Computed values

moganite (SiO<sub>2</sub>), N<sub>O</sub> defect
functional: the study of a defect (r2SCAN, against HSE06's band edges)
defect's formation energy in mid-gap, under the growth that favours it: 2.40 eV

Cd4SeS3 [Pmn21], interstitial Ag
functional: the study of a defect (r2SCAN, against HSE06's band edges)
defect's formation energy in mid-gap, under the growth that favours it: 0.69 eV
interstitial's formation energy in mid-gap, from its element: 0.69 eV

MgCd3Te4 [Amm2], Ge on Te's site
functional: the study of a defect (r2SCAN+rVV10, against HSE06's band edges, with one trapped carrier's self-interaction removed)
defect's formation energy in mid-gap, under the growth that favours it: 2.05 eV

HgCd2O3 [R-3m], Li on Hg's site
functional: the study of a defect (r2SCAN, against HSE06's band edges)
defect's formation energy in mid-gap, under the growth that favours it: 2.12 eV
defect's formation energy in mid-gap on its cheapest site, under the growth that favours it: 2.12 eV